Calculated properties

tetragonal BaCuGaP₂ (barium copper gallium phosphide) [I-4m2], (1 0 0)-oriented surface, 5.9 Å slab by PBE → γ_surf 0.76 J m-2